DFT results

Compound & Case & Method & Remark & Result \\
\hline
amorphous InGaZnO4 of low density (4.75 g/cm³) & O atom (neighbours Ga at 1.82 Å (which has 3 O), Ga at 1.89 Å (4 O), In at 2.22 Å (5 O); 2.98 Å from the defect) at an O vacancy (charge +2; the missing O was bonded to 1 Ga and 2 Zn; nearest metals Ga at 2.5 Å, Zn at 2.8 Å, Zn at 2.9 Å, In at 3.0 Å and Ga at 3.7 Å) & LAK ΔSCF on r2SCAN geometries & not checked against measurements; a learned potential made the glass; without the cell's charged background, about 0.2 eV higher per unit of positive charge & O 1s core-level binding energy shift relative to the O average in the defect-free film 1.04 eV \\
alpha-quartz SiO$_2$(0001) bearing 9.7 geminal silanol groups per square nanometer & O atom (bonded to O and Si of the surface) of reacted atomic O (turned into HO2 (with OH from the slab, on Si)), adsorbate coverage of 0.70 per nm² & HSE06 ΔSCF on r2SCAN+rVV10 geometries & not checked against measurements; other products may be lower; less sure, as electrons probably drifted into a level that the hole pulls down & O 1s CLS relative to O coordinated to 2 H in an isolated H$_2$O molecule -0.62 eV \\